DFT results

* amorphous SiO2 with 4.1 F per nm², etch step (*O)2SiF2 + H(g) → (*O)SiHF2 + *O• (H• breaking the Si-O back bond, from the Si side), at a site with one Si that starts bonded to F at 1.56, F at 1.58, O at 1.60 and O at 1.61 Å, whose 1.60 Å bond breaks, 1.45 nm² cell: r2SCAN+rVV10 (remark: one edge is a state of the slab's back; one patch of a glass that a learned potential made; one site of one small amorphous model; the surface is metastable, as it has a lower form) highest occupied level of the slab (before the step, relative to vacuum) -8.84 eV, lowest unoccupied level of the slab (before the step, relative to vacuum) -2.35 eV
* HZO in Pc, #7, copper substitutional on hafnium, polar orthorhombic phase, Hf and Zr in alternate (001) planes, charge -3, atom: O with 1 Hf at 1.98 Å, 1 Zr at 2.05 Å and 1 Cu at 2.11 Å, 2.1 Å from the defect: r2SCAN meta-GGA Bader charge of O (ground state) -1.28 e, change in the Bader charge of O (from the perfect crystal) 0.05 e
* Al-doped anatase TiO2 with 2 Al substituting for Ti and 1 oxygen vacancy per 8 formula units, lowest arrangement found, (101) film at 0% biaxial strain, space group P-1, the ideal anatase cell's axes: PBEsol on r2SCAN+rVV10 geometries (remark: not checked against measurements; the anatase cell is partly reconstructed; for one orientation of the dopants) mean Born effective charge of O along a -2.50 e, mean Born effective charge of O along b -2.43 e, mean Born effective charge of O along c -2.46 e
* cyclo[C(CH3)CH2CH2CH2CH2] adsorbed on Ir(111): rev-vdW-DF2 net Bader charge on the adsorbate -0.01 e, work function change on adsorption (one adsorbate per 1.03 nm²) -0.95 eV, highest harmonic wavenumber of the adsorbate 2994 cm-1
* amorphous HfO2 with 6.7 F per nm², ligand transfer F* + AlCl(CH3)2 → CH3* + AlFCl(CH3), which hands CH3 to a top Hf atom (originally bonded to 5 F and 1 O), 1.19 nm² cell: transition-state theory on r2SCAN+rVV10 (remark: this method missed its lab check on barriers; one patch of a glass that a learned potential made; the barrier may be largely the molecule's release from another site; the products lie above the transition state; the surface is metastable, as it has a lower form) log10 of the rate constant of crossing the barrier in s⁻¹ (from the adsorbed state, 150 °C) 2.4, log10 of the rate constant of crossing the barrier in s⁻¹ (from the adsorbed state, 250 °C) 4.2, log10 of the rate constant of crossing the barrier in s⁻¹ (from the adsorbed state, 350 °C) 5.5
* Ru(CO)4 on Ru(0001): r2SCAN+rVV10//rev-vdW-DF2 (remark: the same calculation in rev-vdW-DF2 missed its lab check on binding energies; some starts fell apart, so it may be short-lived) harmonic free energy of adsorption at 10 Pa (200 °C) -3.37 eV, harmonic free energy of adsorption at 10 Pa (300 °C) -3.05 eV, harmonic free energy of adsorption at 10 Pa (400 °C) -2.74 eV
* gas-phase insertion pathway from Si(CH3)4 + SiH2 to CH3SiH2Si(CH3)2CH3: r2SCAN-D4//ωB97X-D3(BJ) reaction enthalpy at 298 K -237.5 kJ/mol
* amorphous InGaZnO4 (cooled at 270 K/ps), O atom (bonded to 1 In, 1 Ga and 2 Zn; 3.42 Å from the defect) at interstitial H (charge +1; as a hydroxyl; nearest metals Zn at 2.6 Å, Zn at 2.6 Å, Zn at 2.7 Å, In at 2.9 Å and Ga at 3.1 Å): HSE06 on r2SCAN geometries (remark: such values missed their lab check; a learned potential made the glass) quadrupole coupling C_Q of ¹⁷O -3.49 MHz